SiGe (P6₃/mmc, hexagonal) was studied in GFN1-xTB (tight binding), where its frequency of the lowest Γ-point optical mode (negative values denote imaginary frequencies) equals 50.01 cm^-1.

Within PET-OMat-S (machine-learned potential), TaVWN₃ (Amm2, orthorhombic) (-1.2% uniaxial deformation along [001]) is found to have a volume per atom of 10 Å^3/atom.

Within PET-MAD-S 1.6 (machine-learned potential), CdCu₃S₄ (P3m1, trigonal) is found to have an enthalpy of formation of -0.4 eV/atom.

Within WC, PtPd₂Ni₃Si₃ (Amm2, orthorhombic) is found to have a density of electronic states g(E) within roughly 0.2 eV on either side of the Fermi level of 0.252 states/eV per atom.

Within PET-OMat-S (machine-learned potential), RuAl (R-3m) is found to have an energy relative to the P213 phase of 102.8 meV per atom.

HfPtSi (F-43m) was studied in r²SCAN, where its single-crystal elastic constant C44 equals 88.07 GPa, its ν_H equals 0.316, its longitudinal acoustic velocity (polycrystalline average) equals 4.755 km/s, its aggregate shear-wave velocity V_S equals 2.468 km/s and its θ_D^el equals 309.9 K.

Ta₂MoCo₉ (R3̄m, rhombohedral) (-0.8% uniaxial deformation along [0001]) was studied in r²SCAN, where its calculated E_g equals 0.0 eV.

Within PBE, In₂AlP₂Sb (Imm2, orthorhombic) is found to have an enthalpy of formation of -0.2 eV/atom.

TiTaNbC₃ (I4mm, tetragonal) ((001)-plane biaxial strain: +0.8%) was studied in PBEsol, where its volume per atom equals 11 Å^3/atom.

Within SevenNet-0 (machine-learned potential), wurtzite InAs (P63mc) (-0.5% biaxial strain in the (0001) plane) is found to have an E_strain of 0.331 meV per atom and a ⟨σ_∥⟩ (tension positive) of -0.365 GPa.

Ga₂Al₂NAs₃ (Amm2, orthorhombic) was studied in PET-MAD-S 1.6+D3(BJ) (machine-learned potential), where its enthalpy of formation equals -0.4 eV/atom.

Within PBEsol, Li₂BiNbO₆ (R3, rhombohedral) is found to have an enthalpy of formation of -1.9 eV/atom.

HfPt₆Si₆ (P6/mmm, hexagonal) was studied in PET-OMat-S (machine-learned potential), where its enthalpy of formation equals -0.4 eV/atom.

LaLuSi₂O₇ (C2, monoclinic) (strained +6.75% in shear between [100] and [010]) was studied in PBEsol, where its conduction-band effective mass equals 0.51 m_e.

Within PBE+U, Ba4RuCrO8 (P4/mmm) is found to have a volume per atom of 15 Å^3/atom.

antifluorite Li₂Te was studied in PBE (remark: without LO-TO splitting), where its highest optical phonon frequency at Γ equals 295 cm^-1.

Within PBE, Ge₂Sn (P3m1, trigonal) ((0001)-plane biaxial strain: -2.25%) is found to have an ε_zz (z normal to the (0001) plane) of 1.063 %.

Within PBEsol, GaAl2PAs2 (P3m1) (at 6 GPa) is found to have a low-frequency dielectric constant of 12.

Within PBE, LaCo₉Si₄ (I4/mcm, tetragonal) is found to have a max. atomic spin moment m_s of 0.940 Bohr magnetons.

Within PBE, MnSb₂FeO₆ (R3, rhombohedral) is found to have a density of electronic states g(E) within roughly 0.2 eV on either side of the Fermi level of 0.263 states/eV per atom, a spin polarization ratio near the Fermi energy of -100 % and a max. atomic spin moment m_s of 3.717 Bohr magnetons.

V3O4 (Fd-3m) (+2.4% biaxial strain in the (001) plane, other dimensions held) was studied in AM05, where its net magnetic moment μ equals 1.0 Bohr magnetons per atom.

HfSi₅N₈ (I4̄, tetragonal) (+1.6% uniaxial deformation along [001]) was studied in PW91, where its calculated E_g equals 3.4 eV.

Within PBEsol, a sheet of CaH2O2 (+3% biaxial strain in its plane) is found to have an E_strain of 7.604 meV per atom and an average in-plane stress (tensile positive) of 1.692 N/m.

Within LAK, cubic SrZrO3 (Pm-3m) (at 5 GPa) is found to have a calculated E_g of 4.1 eV.